First-principles data

According to a collision-limit estimate on CCSD(T)//PBE0-D3(BJ), the gas-phase reaction Ti(NHtBu)(OMe)3 → Ti(OMe)3 + NHtBu (remark: not checked against measurements) has a log10 of an upper bound on the high-pressure rate constant in s⁻¹ (200 °C) of -15.9, a log10 of an upper bound on the high-pressure rate constant in s⁻¹ (300 °C) of -9.5 and a log10 of an upper bound on the high-pressure rate constant in s⁻¹ (400 °C) of -5.0.

According to a collision-limit estimate on CCSD(T)//PBE0-D3(BJ), the gas-phase reaction ScCl2(OMe) → ScCl2 + OMe (remark: not checked against measurements) has a log10 of an upper bound on the high-pressure rate constant in s⁻¹ (200 °C) of -37.4, a log10 of an upper bound on the high-pressure rate constant in s⁻¹ (300 °C) of -27.7 and a log10 of an upper bound on the high-pressure rate constant in s⁻¹ (400 °C) of -20.9.

At the level of a collision-limit estimate on PBE0-D3(BJ), the gas-phase reaction In(CF3)Cl2 → In(CF3)Cl + Cl (remark: not checked against measurements) shows a log10 of an upper bound on the high-pressure rate constant in s⁻¹ (200 °C) of -22.3, a log10 of an upper bound on the high-pressure rate constant in s⁻¹ (300 °C) of -15.4 and a log10 of an upper bound on the high-pressure rate constant in s⁻¹ (400 °C) of -10.6.

At the level of a collision-limit estimate on ωB97M-V//PBE0-D3(BJ), the gas-phase reaction LaCp2Me → LaCp2 + Me (remark: not checked against measurements) shows a log10 of an upper bound on the high-pressure rate constant in s⁻¹ (200 °C) of -12.4, a log10 of an upper bound on the high-pressure rate constant in s⁻¹ (300 °C) of -7.1 and a log10 of an upper bound on the high-pressure rate constant in s⁻¹ (400 °C) of -3.4.

At the level of a collision-limit estimate on r2SCAN-D4//PBE0-D3(BJ), the gas-phase reaction Rh(Me-amd)(CO)2 → Rh(Me-amd)(CO) + CO (Me-amd: N,N'-dimethylacetamidinato) (remark: not checked against measurements) shows a log10 of an upper bound on the high-pressure rate constant in s⁻¹ (400 °C) of -0.4.

At the level of a collision-limit estimate on CCSD(T)//PBE0-D3(BJ), the gas-phase reaction Zn(OAc)2 → Zn(OAc) + OAc (remark: not checked against measurements; the program warned about an electronic state) shows a log10 of an upper bound on the high-pressure rate constant in s⁻¹ (200 °C) of -30.4, a log10 of an upper bound on the high-pressure rate constant in s⁻¹ (300 °C) of -21.6 and a log10 of an upper bound on the high-pressure rate constant in s⁻¹ (400 °C) of -15.4.

According to a collision-limit estimate on ωB97M-V//PBE0-D3(BJ), the gas-phase reaction [Al(SiH3)3]2 → 2 Al(SiH3)3 (remark: not checked against measurements) has a log10 of an upper bound on the high-pressure rate constant in s⁻¹ (200 °C) of 7.1, a log10 of an upper bound on the high-pressure rate constant in s⁻¹ (300 °C) of 9.3 and a log10 of an upper bound on the high-pressure rate constant in s⁻¹ (400 °C) of 10.8.

According to a collision-limit estimate on ωB97M(2)//PBE0-D3(BJ), the gas-phase reaction VPhCl3 → VCl3 + Ph (remark: not checked against measurements) has a log10 of an upper bound on the high-pressure rate constant in s⁻¹ (300 °C) of -2.7 and a log10 of an upper bound on the high-pressure rate constant in s⁻¹ (400 °C) of 0.6.

At the level of a collision-limit estimate on ωB97M-V//PBE0-D3(BJ), the gas-phase reaction GaMe2(CF3) → GaMe(CF3) + Me (remark: not checked against measurements) shows a log10 of an upper bound on the high-pressure rate constant in s⁻¹ (200 °C) of -17.4, a log10 of an upper bound on the high-pressure rate constant in s⁻¹ (300 °C) of -11.2 and a log10 of an upper bound on the high-pressure rate constant in s⁻¹ (400 °C) of -6.8.

At the level of a collision-limit estimate on CCSD(T)//PBE0-D3(BJ), the gas-phase reaction Cr(CO)5(NMe3) → Cr(CO)5 + NMe3 (remark: not checked against measurements; the program warned about an electronic state) shows a log10 of an upper bound on the high-pressure rate constant in s⁻¹ (200 °C) of 2.5, a log10 of an upper bound on the high-pressure rate constant in s⁻¹ (300 °C) of 5.3 and a log10 of an upper bound on the high-pressure rate constant in s⁻¹ (400 °C) of 7.2.

At the level of a collision-limit estimate on CCSD(T)//PBE0-D3(BJ), the gas-phase reaction IrCp(CO)(NCMe) → IrCp(CO) + MeCN (NCMe: acetonitrile) (remark: not checked against measurements; a ground state's spin is unsure) shows a log10 of an upper bound on the high-pressure rate constant in s⁻¹ (200 °C) of 0.6.

According to a collision-limit estimate on CCSD(T)//PBE0-D3(BJ), the gas-phase reaction [ZnMe(SH)]2 → 2 ZnMe(SH) (remark: not checked against measurements) has a log10 of an upper bound on the high-pressure rate constant in s⁻¹ (200 °C) of 10.5, a log10 of an upper bound on the high-pressure rate constant in s⁻¹ (300 °C) of 12.0 and a log10 of an upper bound on the high-pressure rate constant in s⁻¹ (400 °C) of 13.0.